The (1 1 0) face of cubic Co4B6O13 in #217 (terminated by half a plane of B over 2 O, from the bulk band edges) was studied in DFT-HSE06, where its electron affinity equals 3.06 eV.
Within DFT-HSE06, the (0 0 1) face of monoclinic Ca5Si2N6 in #12 (terminated by half a plane of Ca over Si, from the bulk band edges) (remark: The ionisation energy lies outside the usual range, so it may be wrong) is found to have an electron affinity of -1.82 eV.
A H interstitial in tetragonal ordered AlSb0.5As0.5 in #122 (in the growth that favours it most) was studied in r2SCAN+rVV10 with HSE06 band edges, where its formation energy with Fermi level at valence band top (charge +1) equals 1.17 eV and its formation energy with Fermi level at valence band top (charge -1) equals 2.50 eV.
Within DFT-r2SCAN, the (1 0 1) face of orthorhombic SrMgGe in #62 (terminated by SrGe over Sr, from the bulk band edges) is found to have an ionization energy of 2.54 eV.
Within DFT-HSE06, Ga on Si's site next to interstitial Ni in diamond cubic Si in Fd-3m is found to have a transition level above valence band (0/-1) of 0.64 eV and a transition level below conduction band (0/-1) of 0.51 eV.
A Ti-on-Zn antisite in cubic Zn2Ti3O8 in #212 was studied in r2SCAN with HSE06 band edges (remark: further charges may be stable), where its transition level above valence band (+2/+1) equals 3.92 eV and its transition level below conduction band (+2/+1) equals 0.50 eV.
Within DFT-HSE06, the (0 0 1) face of antiferroelectric PbZrO3 (terminated by Pb2O2 over 2 O, from the bulk band edges) is found to have an ionization energy of 5.16 eV.
Within r2SCAN+rVV10, the (4 0 -1) face of monoclinic Nb2PdSe2S4 in #12 (terminated by S over S, Nb, Se and Pd) is found to have a work function of 5.65 eV.
Within DFT-r2SCAN, Mg3Nb6O11 in P-3m1 is found to have a calculated least direct gap of 1.00 eV.
Within DFT-HSE06, the (0 1 0) face of orthorhombic MgGaF5 in #20 (terminated by 2 F over Mg, from the bulk band edges) is found to have an ionization energy of 9.42 eV.
A N-on-O substitution in monoclinic Sr3W2O9 in #15 (site 8f at 0.16 0.01 0.41) was studied in DFT-HSE06 (remark: further charges may be stable), where its transition level above valence band (+3/-1) equals 2.13 eV and its transition level below conduction band (+3/-1) equals 2.17 eV.
A F-on-Te substitution in monoclinic ordered CuIn0.5Ga0.5TeSe in #5 was studied in r2SCAN+rVV10 with HSE06 band edges, where its transition level above valence band (+1/-1) equals 0.37 eV and its transition level below conduction band (+1/-1) equals 0.60 eV.
Within DFT-HSE06, an oxygen–titanium divacancy in rutile TiO2 (remark: sensitive to the host's soft mode; the host may rearrange around v_O–v_Ti(+2); a lower state of v_O–v_Ti(+2) may be missing; the host may rearrange around v_O–v_Ti(+1)) is found to have a transition level above valence band (+2/+1) of 0.26 eV and a transition level below conduction band (+2/+1) of 3.12 eV.
Within DFT-r2SCAN, the (1 1 2) face of orthorhombic Mn3B4 in #71 (terminated by B over MnB) is found to have a moment within spheres of topmost atoms (Mn) of 2.82 μB.
Within DFT-HSE06, C on O's site next to interstitial Li in alpha-quartz SiO2 in P3221 (remark: the host may rearrange around C_O–Li_i(+3); C_O–Li_i(+3) may not be converged) is found to have a net spin moment (charge +3) of 0 μB.
A Si-on-Hf substitution neighboring a H interstitial in orthorhombic HfO2 in #29 was studied in DFT-HSE06, where its binding energy (positive if they attract) (Si_Hf(0) + H_i(+1) → Si_Hf–H_i(+1)) equals 0.82 eV and its binding energy (positive if they attract) (Si_Hf(0) + H_i(-1) → Si_Hf–H_i(-1)) equals 1.59 eV.
Within r2SCAN+rVV10, the (0 1 0) face of orthorhombic Ba2LaInTe5 in #36 (terminated by LaTe over Te) is found to have a surface energy of 0.50 J/m².
A Ca monovacancy in garnet-type Ca3In2Si3O12 (in the growth that favours it most) was studied in r2SCAN with HSE06 band edges (remark: further charges may be stable), where its formation energy with Fermi level at valence band top (charge -1) equals 5.29 eV and its formation energy with Fermi level at valence band top (charge -2) equals 7.49 eV.
Within r2SCAN with HSE06 band edges, a Mg-on-Na substitution in cubic NaYRuH6 in #216 (in the growth that favours it most) is found to have a formation energy with Fermi level in mid gap of -0.66 eV.
Within DFT-r2SCAN, cubic ZrP2O7 in #205 is found to have a nearest neighbours (P–O) of 1.51 Å and a nearest neighbours (Zr–O) of 2.07 Å.
cubic Mg6RuO8 in #225 was studied in DFT-r2SCAN, where its magnetic moment equals 0.00 μB per atom.
The (1 0 0) face of cubic NaAg2 in #227 (terminated by half a plane of Ag over Na) was studied in DFT-r2SCAN, where its surface energy equals 0.69 J/m².
The (100) surface of BaMg2F6 in P4/mmm (ending in BaF2 over Mg2F4, from the bulk band edges) was studied in DFT-r2SCAN, where its ionization energy equals 7.32 eV.
Within DFT-r2SCAN, a neutral Mn vacancy in TaVMn in Cmcm (Mn-rich) is found to have a unrelaxed formation energy of 2.43 eV and a change of net moment of 0.0 μB.
Within DFT-r2SCAN, the (110) surface of BaLaRh4 in F-43m (ending in BaLaRh2 over 2 Rh) is found to have a work function of 2.44 eV.
Within DFT-HSE06, a Ho-on-Sr substitution in tetragonal Sr2GaSbO6 in #87 (remark: 4f levels left out) is found to have a transition level above valence band (+1/0) of 3.22 eV and a transition level below conduction band (+1/0) of 0.01 eV.
A Fe-on-Mg substitution in tetragonal ordered Mg0.2Cd0.8Te in #119 was studied in DFT-HSE06, where its transition level above valence band (+1/0) equals 0.01 eV and its transition level below conduction band (+1/0) equals 1.85 eV.
Within r2SCAN with HSE06 band edges, Pb on Bi's site in Bi2ZnZrO6 in R3 (site 3a at 0 0 0, in the growth that favours it most) (remark: further charges may be stable) is found to have a formation energy with Fermi level in mid gap of -0.12 eV.
The (2 0 -1) face of monoclinic InSb2S4Cl in #12 (terminated by S over S, 2 Sb (out of Sb2Cl) and 2 S, from the bulk band edges) was studied in DFT-HSE06, where its ionization energy equals 6.45 eV.
Within r2SCAN with HSE06 band edges, interstitial Se in monoclinic YCuSe2 in #10 (in the growth that favours it most) (remark: further charges may be stable) is found to have a formation energy with Fermi level at valence band top (charge 0) of 2.49 eV and a formation energy with Fermi level at valence band top (charge -2) of 5.86 eV.
An Al-on-Zn substitution in triclinic AgZn3InS5 in #1 (site 1a at 0.5 0.94 0.79) was studied in DD-RSH-CAM (remark: further charges may be stable), where its transition level above valence band (+1/0) equals 2.99 eV and its transition level below conduction band (+1/0) equals 0.03 eV.
The (1 0 1) face of tetragonal Fe7Si in #139 (terminated by Fe over Si) was studied in DFT-r2SCAN, where its work function equals 4.14 eV.